First-principles data

compound; system; functional; remark; result
rutile GeO2 (P42/mnm) doped with Ta on 2.08% of the Ge sites (7.5×10²⁰ cm⁻³); neutral dopants in a periodic supercell, undoped r2SCAN lattice parameters, without SOC; r²SCAN; "not checked against measurements; dopant states pin the Fermi level, so the carrier count is an estimate"; "VBM energy of the doped crystal relative to the pristine VBM, after alignment at the host cores -0.017 eV; spectral weight retained by the valence band edge 99 %; Ta character at the top of the valence band 0.0 %; Ev(minority spin) − Ev(majority spin) 0.000 eV; conduction-band shift ΔEc relative to the undoped crystal, aligned at the host cores 0.088 eV; Bloch spectral weight of the CB edge 97 %"
isolated Mn atom on the clean (10-10) surface of wurtzite-phase ZnO; -; PBEsol; "the same calculation in r2SCAN+rVV10 missed its lab check on barriers; the adatom is metastable, as it's lower once it enters or rearranges the surface"; "Ea for hopping along the fast-diffusion direction 0.316 eV; hopping diffusion barrier along the second easiest direction 1.529 eV"